First-principles data

N₂ScY (P4/mmm), on the lattice of ScInN2
functional: MACE-MPA-0 (machine-learned potential)
elastic stiffness constant C44: 148.6 GPa

CuLuNiO₄ (C2/c)
functional: PBE+U
heat of formation: -2.12 eV atom⁻¹

LaPtSi (I4₁md)
functional: LAK
density of states N(E) averaged over approximately E_F ± 0.2 eV: 0.553 states/eV per atom

ordered Mg₀.₇₅Zn₀.₂₅O (Pm-3m)
functional: GGA-PBEsol
G_Hill: 111.5 GPa
E_VRH: 273.8 GPa
elastic stiffness constant C11: 288.1 GPa
elastic stiffness constant C12: 107.4 GPa
elastic stiffness constant C44: 128.3 GPa

TaAlCo4 (F-43m)
functional: GGA-PBE
magnetic moment per atom: 0.12 μ_B/atom

ReRu (P3m1)
functional: GGA-PBEsol
heat of formation: -0.06 eV atom⁻¹

As₅Mo₃TaW (P3m1)
functional: MS2
remark: doubtful: it includes the strain energy of another functional's geometry
heat of formation: -0.27 eV atom⁻¹

K2NiF4-type O₄Sr₂Zr
functional: WC
remark: doubtful
electron band mass: 0.50 m₀

MoSTe₃V (P3m1)
functional: DFT-LDA
magnetic moment per atom: 0.14 μ_B/atom

Co₂CuNi (P-6m2)
functional: r2SCAN meta-GGA
density of states N(E) averaged over approximately E_F ± 0.2 eV: 0.920 states/eV per atom
average band velocity magnitude at E_F: 3.181 10⁵ m/s
spin polarisation near the Fermi level: -70.08 %
maximum spin magnetic moment on a single atom: 1.970 Bohr magnetons

B3 MgO
functional: r2SCAN meta-GGA
remark: doubtful: it includes the strain energy of another functional's geometry
relative energy E_rel (reference: R-3m structure): 86.26 meV atom⁻¹

EuN₂Sn (P3m1), +1.6% biaxial strain in the (0001) plane, other dimensions held
functional: GGA-PBEsol
magnetic moment per atom: 1.65 μ_B/atom

LuO₃Sc (P3m1), -3% uniaxial strain along [1-100], other dimensions held
functional: GGA-PBEsol
theoretical lowest direct band-gap energy E_dir: 4.227 eV

KO₆Pb₂Y (I-42m)
functional: GGA-PBEsol
heat of formation: -1.63 eV atom⁻¹

Ba₂O₆TaTi (P4/mmm), +1% biaxial strain in the (001) plane
functional: GGA-PBEsol
lattice strain Δd/d_0 of the (001) planes: -0.616 %

Cl₂F₂K₂Zn (I4/mmm)
functional: PET-MAD-S 1.6 (machine-learned potential)
heat of formation: -2.29 eV atom⁻¹

ordered SnSe₁.₂₅S₀.₇₅ (Cm), Cm order with 50% unlike pairs
functional: optB88-vdW
remark: doubtful: it includes the strain energy of another functional's geometry
energy relative to the Cm ordering with 58% unlike pairs: -0.686 meV atom⁻¹

InGaAsP (Cm), -3% biaxial strain in the (010) plane, other dimensions held
functional: SCAN
hole effective mass (harmonic mean over directions): 0.156 m₀

Ga4PAs3 (Pmm2)
functional: GGA-PBEsol
mean atomic volume: 22.0 Å³/atom

PtAgAu2 (P2/m)
functional: MACE-MPA-0 (machine-learned potential)
G_Hill: 34.53 GPa
E_VRH: 95.84 GPa
ν_VRH: 0.388
longitudinal sound velocity v_l (polycrystalline): 3.351 km s⁻¹
polycrystalline shear wave velocity: 1.436 km s⁻¹
θ_D^el: 186.9 K

CNbSiTa (R3m)
functional: r2SCAN meta-GGA
mass per unit volume: 9.227 g/cm³
mean distance to the closest neighbouring atom: 2.319 Å
a: 3.169 Å
lattice constant c: 19.49 Å
mean distance d_avg of the 3 nearest atoms from the Nb site: 2.189 Å

ordered Cd₀.₇₅Zn₀.₂₅Se₀.₅Te₀.₅ (P3m1)
functional: SevenNet-l3i5+D3(BJ) (machine-learned potential)
bulk modulus: 46 GPa

C₇Si₆Sn (R3m)
functional: GFN1-xTB (tight binding)
mean atomic volume: 11.5 Å³/atom

KLaS₄Si (P2₁/m), -1% uniaxial strain along [100]
functional: MACE-MPA-0 (machine-learned potential)
energy relative to the unstrained structure: 0.357 meV atom⁻¹
σ (uniaxial, tension positive): -0.423 GPa

NiPtSi₂ (Pmc2₁), -3.6% uniaxial strain along [010]
functional: GGA-PBEsol
a: 3.517 Å
unit cell dimension b: 5.569 Å
lattice constant c: 5.379 Å
mass per unit volume: 9.770 g/cm³
mean distance to the closest neighbouring atom: 2.300 Å
minimum first-shell distance around Ni: 2.266 Å

ordered Ta₀.₄Nb₀.₆C (R-3m), -0.5% biaxial strain in the (0001) plane
functional: GGA-PBE
lattice strain Δd/d_0 of the (0001) planes: 0.370 %

ordered Ba₀.₅Sr₀.₅Hf₀.₅Ti₀.₅O₃ (Pmmm), -2% biaxial strain in the (100) plane
functional: r2SCAN meta-GGA
electron band mass: 0.67 m₀

B₂CoFe₂Ni (Fmm2)
functional: DFT-LDA
heat of formation: -0.35 eV atom⁻¹

InPbSi (P63/mmc), at 1 GPa
functional: r2SCAN meta-GGA
relative volume change: -1.857 %

CuPt-ordered In₀.₅Ga₀.₅Sb
functional: GGA-PBE
bulk modulus: 40 GPa

AgCrSeTe (R3m), +3% biaxial strain in the (0001) plane, other dimensions held
functional: MACE-MPA-0 (machine-learned potential)
energy relative to the unstrained structure: 14.29 meV atom⁻¹
direction-averaged in-plane stress σ_ip (positive for tension): 2.520 GPa

FeNiPdPt (Pmmm), +2.4% biaxial strain in the (100) plane, other dimensions held
functional: PET-OMat-S (machine-learned potential)
energy relative to the unstrained structure: 18.42 meV atom⁻¹
direction-averaged in-plane stress σ_ip (positive for tension): 8.621 GPa